First-principles data

formula & symmetry & system & theory & remark & result \\
\hline
LaP$_3$O$_9$ (lanthanum metaphosphate) & C222$_1$ & - & DFT-r2SCAN & signs depend on the cell's orientation & electrons' part of the Pockels coefficient (r63) 0.24 pm/V; electrons' part of the Pockels coefficient (r41) 0.26 pm/V; electrons' part of the Pockels coefficient (r52) 0.26 pm/V \\
Co$_2$NiF$_6$ & P4$_2$/mnm & - & r2SCAN+U & - & rms displacement along one axis at 0 K (Ni) 0.040 Å; rms displacement along one axis at 0 K (Co) 0.041 Å; rms displacement along one axis at 0 K (F) 0.062 Å \\
Zn2Sn2SbP3 & C2 & electrons & HSE06 + SOC & - & Seebeck coefficient at 600 K (doping 1e+18 per cm³) -359 μV/K; Seebeck coefficient at 600 K (doping 1e+19 per cm³) -205 μV/K; Seebeck coefficient at 600 K (doping 1e+20 per cm³) -126 μV/K \\
half-Heusler RuTaSb & - & - & HSE06 + SOC & - & undoped carriers of each sign (600 K) 4.4e+14 per cm³; undoped carriers of each sign (900 K) 5.6e+16 per cm³ \\
GaAlP2 & I-42d & electrons & HSE06 + SOC & - & Seebeck coefficient at 600 K (doping 1e+18 per cm³) -576 μV/K; Seebeck coefficient at 600 K (doping 1e+19 per cm³) -379 μV/K; Seebeck coefficient at 600 K (doping 1e+20 per cm³) -192 μV/K; Seebeck coefficient at 600 K (doping 1e+21 per cm³) -67 μV/K \\
Ta$_6$Ca$_4$O$_{19}$ & I23 & holes & r2SCAN + SOC & - & Seebeck coefficient at 900 K (doping 1e+18 per cm³) 834 μV/K; Seebeck coefficient at 900 K (doping 1e+19 per cm³) 636 μV/K; Seebeck coefficient at 900 K (doping 1e+20 per cm³) 438 μV/K; Seebeck coefficient at 900 K (doping 1e+21 per cm³) 242 μV/K \\
BaGe$_2$O$_5$ (barium digermanate) & Cmce & - & DFT-r2SCAN & - & rms displacement along one axis at 0 K (Ba) 0.036 Å; rms displacement along one axis at 0 K (Ge) 0.034 Å; rms displacement along one axis at 0 K (O) 0.054 Å \\
Hg$_3$SiS$_2$F$_6$ & P$\bar{3}$m1 & n-type carriers & r2SCAN + SOC & - & Seebeck coefficient at 300 K (doping 1e+18 per cm³) -459 μV/K; Seebeck coefficient at 300 K (doping 1e+19 per cm³) -264 μV/K; Seebeck coefficient at 300 K (doping 1e+20 per cm³) -97 μV/K; Seebeck coefficient at 300 K (doping 1e+21 per cm³) -23 μV/K \\